Q: What does r2SCAN give for the (001) facet of TaAs2 (tantalum arsenide) (C2/m, #12) (film 20.2 angstroms in thickness) (remark: doubtful: it includes the strain energy of another functional's geometry)?
A: The surface energy is 1.91 J/m².

Q: What does PBE+D3(BJ) give for a neutral Se-site vacancy in β-GaSe (P63/mmc, #194) (cell size N_atoms = 32)?
A: The mean outward shift of the defect site's first shell of neighbours is -0.206 Å and the largest shift of a host atom is 0.211 Å.

Task: estimate the PBE result for a neutral N-site vacancy in B1 ZrN (32-atom supercell, Zr-rich conditions).
Answer: formation energy -0.38 eV

Task: estimate the PBE result for the L10 NiFe(110) surface (film 5.3 angstroms in thickness).
Answer: mean distance to the nearest neighbour 2.477 Å, distance between the film's outermost nuclei 3.503 Å and shortest distance between two atoms 2.466 Å

Task: estimate the HSE06@PBE result for the ordered Ge0.5Si0.5O2(100) surface (P-421m, #113) (film 4.4 angstroms in thickness).
Answer: electron affinity 3.62 eV

Task: estimate the PBE result for K2NiF6 (potassium nickel fluoride) (Fm-3m, #225).
Answer: volume 15.8 Å³ per atom

Task: estimate the PET-MAD-S 1.6 (machine-learned potential) result for In2AlGaP4 (indium aluminum gallium phosphide) (Cm, #8).
Answer: transverse speed of sound in a polycrystal 3.078 km/s and elastic Debye temperature 359.2 K

Q: What does PBEsol give for KO3Br (R3m)?
A: The theoretical band gap is 3.63 eV.

Q: What does r2SCAN give for the (010) surface of Fe3CoPdNi (Cm) (3.6 Å film)?
A: The net magnetic moment is 2.07 μB per atom.

Q: What does PBEsol give for Lu2ScTaO7 (Ama2)?
A: The mean distance from Sc to its 6 nearest neighbours is 2.174 Å.

Task: estimate the MACE-MPA-0 (machine-learned potential) result for AgSnTeSe (R3m).
Answer: lowest optical phonon at the zone centre (negative if imaginary) 67.88 cm⁻¹

Task: estimate the PBEsol result for Au incorporated on the Sn sublattice in ZnSnSe2 (zinc tin selenide) (Pm, #6) (1 out of 8).
Answer: mean distance from the doped site to its 8 nearest neighbours 3.187 Å and change in volume per atom -1.210 %